r2SCAN gives SrAuZn2Sn [Imm2, no. 44] an interband imaginary permittivity ε″ at 3 eV of 9.1 and an interband imaginary permittivity ε″ at 5 eV of 5.5.
r2SCAN predicts that MgPt2In [Pmm2] has an interband imaginary permittivity ε″ at 0.5 eV of 20, an interband imaginary permittivity ε″ at 0.75 eV of 25, an interband imaginary permittivity ε″ at 1 eV of 27, an interband imaginary permittivity ε″ at 1.25 eV of 19, an interband imaginary permittivity ε″ at 1.5 eV of 13 and an interband imaginary permittivity ε″ at 2 eV of 13.
r2SCAN gives URu2Rh [P4/mmm, no. 123] an interband imaginary permittivity ε″ at 3 eV of 33 and an interband imaginary permittivity ε″ at 5 eV of 14.
r2SCAN gives PdAuSn4 [P4/mmm] an interband imaginary permittivity ε″ at 3 eV of 12 and an interband imaginary permittivity ε″ at 5 eV of 5.3.
r2SCAN gives TiNiPdPt [I-4m2] an interband imaginary permittivity ε″ at 3 eV of 25 and an interband imaginary permittivity ε″ at 5 eV of 7.5.
r2SCAN predicts that Mg9In2Al [P4/mmm] has an interband imaginary permittivity ε″ at 0.5 eV of 68, an interband imaginary permittivity ε″ at 0.75 eV of 25, an interband imaginary permittivity ε″ at 1 eV of 61, an interband imaginary permittivity ε″ at 1.25 eV of 65, an interband imaginary permittivity ε″ at 1.5 eV of 28 and an interband imaginary permittivity ε″ at 2 eV of 16.
r2SCAN gives VMoPt2 [P4/mmm, no. 123] an interband imaginary permittivity ε″ at 0.5 eV of 35, an interband imaginary permittivity ε″ at 0.75 eV of 50, an interband imaginary permittivity ε″ at 1 eV of 41, an interband imaginary permittivity ε″ at 1.25 eV of 40, an interband imaginary permittivity ε″ at 1.5 eV of 43 and an interband imaginary permittivity ε″ at 2 eV of 40.
r2SCAN predicts that TiTa6Rh [Amm2] has an interband imaginary permittivity ε″ at 0.5 eV of 75, an interband imaginary permittivity ε″ at 0.75 eV of 51, an interband imaginary permittivity ε″ at 1 eV of 39, an interband imaginary permittivity ε″ at 1.25 eV of 35, an interband imaginary permittivity ε″ at 1.5 eV of 30 and an interband imaginary permittivity ε″ at 2 eV of 22.
r2SCAN predicts that Zr2Rh3Si [R-3m] has an interband imaginary permittivity ε″ at 3 eV of 17 and an interband imaginary permittivity ε″ at 5 eV of 9.4.
r2SCAN gives V6Mo5Rh [Immm, no. 71] an interband imaginary permittivity ε″ at 0.5 eV of 121, an interband imaginary permittivity ε″ at 0.75 eV of 65, an interband imaginary permittivity ε″ at 1 eV of 55, an interband imaginary permittivity ε″ at 1.25 eV of 46, an interband imaginary permittivity ε″ at 1.5 eV of 37 and an interband imaginary permittivity ε″ at 2 eV of 29.
r2SCAN gives Cu2TeS [P-4m2] an interband imaginary permittivity ε″ at 0.5 eV of 44, an interband imaginary permittivity ε″ at 0.75 eV of 41, an interband imaginary permittivity ε″ at 1 eV of 25, an interband imaginary permittivity ε″ at 1.25 eV of 8.9, an interband imaginary permittivity ε″ at 1.5 eV of 4.5 and an interband imaginary permittivity ε″ at 2 eV of 1.4.
r2SCAN gives Mn2FeGe3 [Cmmm] an interband imaginary permittivity ε″ at 3 eV of 13 and an interband imaginary permittivity ε″ at 5 eV of 12.
r2SCAN predicts that Zn2In2Bi [P4/mbm, no. 127] has an interband imaginary permittivity ε″ at 0.5 eV of 186, an interband imaginary permittivity ε″ at 0.75 eV of 122, an interband imaginary permittivity ε″ at 1 eV of 88, an interband imaginary permittivity ε″ at 1.25 eV of 58, an interband imaginary permittivity ε″ at 1.5 eV of 43 and an interband imaginary permittivity ε″ at 2 eV of 23.
r2SCAN predicts that ordered Sr0.25Ca0.75Al2 [R3m, no. 160] has an interband imaginary permittivity ε″ at 3 eV of 11 and an interband imaginary permittivity ε″ at 5 eV of 4.6.
r2SCAN gives ZnIn4Ga3 [C2/m] an interband imaginary permittivity ε″ at 3 eV of 6.1 and an interband imaginary permittivity ε″ at 5 eV of 1.3.
r2SCAN predicts that Mg13Ir3 [R-3c, no. 167] has an interband imaginary permittivity ε″ at 3 eV of 13 and an interband imaginary permittivity ε″ at 5 eV of 4.2.